In experiments on AlN (wurtzite, P63mc), the defect level above the valence band is 740 meV (film, for Zn, acceptor, photoluminescence).
Q: What does PBE0 give for Zn_Al in AlN?
A: The ε(+/0) − Ev is 0.48 eV and the ε(0/-) − Ev is 1.27 eV.

Task: estimate the r²SCAN result for AgAlLa (space group Pnma, No. 62).
Answer: atomic volume 24 Å3/atom

Task: estimate the r²SCAN result for the (001) surface of EuCu (space group Pnma) (ending in Eu over Cu).
Answer: surface formation energy 0.8 J/m²

Task: estimate the r²SCAN result for a (001) slab of Au4HfIn (space group C2/m, No. 12) (terminated by half a layer of In, with Au beneath).
Answer: mean tensile surface stress (τ11 + τ22)/2 1.2 N/m

Q: What does r2SCAN+rVV10 with HSE06 band edges give for O vacancy in C6H5K2NaO7 (space group P-1) (site 2i at 0.41 0.09 0.2) (remark: further charges may be stable)?
A: The ε(2+/+) − Ev is 0.19 eV, the Ec − ε(2+/+) is 6.05 eV, the ε(+/0) − Ev is 0.56 eV and the Ec − ε(+/0) is 5.68 eV.

Q: What does r²SCAN give for a (011) slab of O7P2Ru (space group P-1, No. 2) (terminated by half a layer of O, with P, half a layer of O and 2 O beneath)?
A: The calculated band gap at the surface is 0.65 eV.

Q: What does r2SCAN+rVV10 with HSE06 band edges give for S_Sn in Pt2S6Sn (space group C2/m, No. 12) (Δμ at the growth limit of lowest defect ΔHf) (remark: further charges may be stable)?
A: The formation energy at the VBM for charge state +2 is 1.32 eV, the formation energy at the VBM for charge state +1 is 1.32 eV and the formation energy at the VBM for charge state 0 is 1.75 eV.

Q: What does HSE06 give for the (101) surface of Sr3Sc2O6 (space group I4/mmm) (ending in ScO over O, from the bulk band edges)?
A: The E_vac − E_CBM is 1.1 eV.

Task: estimate the r²SCAN result for Sb on Ge's site next to Sn on Ge's site in diamond-cubic Ge (space group Fd-3m).
Answer: lowest obtained energy ΔE_min at 4.01 Å defect spacing and charge +1, measured from the closest-pair configuration 0.01 eV, lowest obtained energy ΔE_min at 4.71 Å defect spacing and charge +1, measured from the closest-pair configuration -0.01 eV and lowest obtained energy ΔE_min at 5.68 Å defect spacing and charge +1, measured from the closest-pair configuration 0.00 eV

Task: estimate the r²SCAN result for a (011) slab of Ba2F8Zr (space group Pnma, No. 62) (F-terminated, with Ba, F, F and 2 F beneath).
Answer: energy of occupied surface states above the valence band maximum 0.14 eV and mean tensile surface stress (τ11 + τ22)/2 -0.1 N/m

Q: What does r2SCAN+rVV10 with HSE06 band edges give for Ge_P in AsP5 (space group Cm, No. 8) (2a site (0.04, 0, 0.49), most favorable growth conditions for the defect)?
A: The formation energy at the VBM for charge state 0 is 0.71 eV and the formation energy at the VBM for charge state -1 is 0.76 eV.

Task: estimate the r²SCAN result for N4Ta2Zn (space group Fd-3m, No. 227).
Answer: E_above_hull 30 meV atom⁻¹, cohesive energy Ec 6.21 eV/atom, density 9.66 g/cm³ and ΔEf with SOC -0.990 eV/atom

Task: estimate the HSE06 result for interstitial beryllium diffusion in rutile GeO2 (q = +2).
Answer: Em along [0 0 1] 0.61 eV

Q: What does HSE06 give for Ba_Pd in BaO6PdTe (space group P312, No. 149) (remark: further charges may be stable)?
A: The ε(-/2-) − Ev is 1.56 eV and the Ec − ε(-/2-) is 1.76 eV.

Q: What does r2SCAN+rVV10 with HSE06 band edges give for K on Ba's site in BaYCuTe3 (space group Cmcm)?
A: The ε(0/-) − Ev is 0.02 eV and the Ec − ε(0/-) is 1.14 eV.

Q: What does DD-RSH-CAM give for interstitial Pt in MgO (space group Fm-3m) (remark: further charges may be stable)?
A: The ZPL energy for electron capture by the +1 charge state is 4.47 eV, the lattice relaxation energy for electron capture by the +1 charge state is 1.64 eV, the mean phonon energy of the q → q − 1 electron-capture transition with q = +1 is 66 meV, the lower-bound Huang-Rhys factor for capture of an electron by the defect with charge +1 is 24.7, the classical electron capture barrier for charge state +1 is 1.23 eV and the Eem (radiative e⁻ capture, initial charge +1) is 2.84 eV.

Q: What does HSE06 give for Al on Si's site in orthorhombic Ba2SiO4 (space group Pnma)?
A: The emission linewidth at 300 K for electron capture by the 0 charge state is 0.69 eV.

Task: estimate the r2SCAN+rVV10 result for Fe2Se3V (space group P21/m, No. 11).
Answer: energy cost of exfoliation per unit area (ΔE_exf) 19.8 meV Å⁻², E_exfol/atom 65 meV atom⁻¹, monolayer E_vac − E_VBM 5.12 eV and electron affinity (EA) of a single layer 4.83 eV

Task: estimate the r2SCAN with HSE06 band edges result for Zr_Y in S4Y2Zn (space group Pnma, No. 62) (Wyckoff position 4a (0, 0, 0)).
Answer: 0–0 transition energy for hole capture starting from charge state 0 2.44 eV, E_rel (h⁺ capture at q = 0) 0.40 eV, ⟨ħω⟩ (h⁺ capture, initial q = 0) 38 meV, HR factor S, lower limit (h⁺ capture, charge state 0) 10.6, classical hole capture barrier from the configuration coordinate diagram (initial charge 0) 2.59 eV and peak emission energy Eem for hole capture at charge 0 (if radiative) 2.04 eV

Q: What does r²SCAN give for interstitial tungsten diffusion in SeZn (q = +3, unpaired electrons: 3) (remark: this method missed its lab check)?
A: The three-dimensional diffusion barrier is 1.39 eV.

Q: What does r2SCAN with HSE06 band edges give for Ga_Be in B3 BeTe?
A: The number of unpaired electrons in the +1 charge state is 0.00, the number of unpaired electrons in the 0 charge state is 1 and the number of unpaired electrons in the -1 charge state is 0.00.

Q: What does r2SCAN+U give for a (100) slab of trirutile NiO6Sb2 (terminated by 3 O, with NiSb2 beneath)?
A: The surface formation energy is 1.5 J/m².

Task: estimate the r2SCAN+U result for the (010) surface of MnGa2TeO8 (space group Cmmm) (ending in 2 O over MnGa2TeO4, from the bulk band edges).
Answer: E_vac − E_CBM 6.2 eV

Task: estimate the r2SCAN+rVV10 with HSE06 band edges result for Fe_Zn in BaCaP2Zn (space group Cmc21, No. 36).
Answer: number of unpaired electrons in the +1 charge state 5, number of unpaired electrons in the 0 charge state 4 and number of unpaired electrons in the -1 charge state 3

Task: estimate the r2SCAN+rVV10 with HSE06 band edges result for interstitial Cd in HgCd2Te3 (space group Cmc21) (remark: further charges may be stable).
Answer: number of unpaired electrons in the +2 charge state 0.00 and number of unpaired electrons in the +1 charge state 1

Q: What does r2SCAN+U give for the (112) surface of CaZnFe(AsO4)2(O2) (space group P-1) (ending in half a plane of Ca over O)?
A: The local magnetic moment of the topmost O atoms is 0.06 μB and the local magnetic moment of the topmost Fe atoms is 3.13 μB.

Task: estimate the HSE06 result for interstitial H in Mg4HgS5 (space group R3m).
Answer: ε(+/-) − Ev 1.66 eV and Ec − ε(+/-) 0.62 eV

Task: estimate the r²SCAN result for B on Si's site next to interstitial Li in diamond cubic Si (space group Fd-3m).
Answer: binding energy of the complex (B_Si[-] + Li_i[+] ⇌ (B_Si-Li_i)[0], > 0 is attractive) 0.48 eV

Task: estimate the r2SCAN+rVV10 with HSE06 band edges result for Va_Ga in AsCuGa2Te2 (space group I-4m2, No. 119) (Δμ at the growth limit of lowest defect ΔHf) (remark: further charges may be stable).
Answer: defect formation energy E^f for a mid-gap Fermi level 1.32 eV

Q: What does r²SCAN give for the (0001) surface of LaZnSn (space group P63/mmc) (ending in half a plane of La over Sn)?
A: The mean tensile surface stress (τ11 + τ22)/2 is -0.2 N/m.

Task: estimate the r²SCAN result for a random substitutional alloy of Al3.733Sb0.267C3 (space group R-3m, No. 166).
Answer: heat of formation 0.0 eV/atom

Q: What does r²SCAN give for Cu2O3 (space group R-3c)?
A: The E_above_hull is 66 meV atom⁻¹, the cohesive energy Ec is 3.82 eV/atom and the density is 6.20 g/cm³.